r²SCAN predicts that RbBaSrCd6 (Imm2) has a cell volume per atom of 31.4 Å³ per atom.
GGA-PBEsol predicts that A15 vanadium-gallium has a cell volume per atom of 13.2 Å³ per atom.
GGA-PBE predicts that Co1 La1 Sn1 (P4/nmm) has a cell volume per atom of 24.2 Å³ per atom.
r²SCAN gives Co1 In7 Ni14 (C2/m) a cell volume per atom of 14.3 Å³ per atom.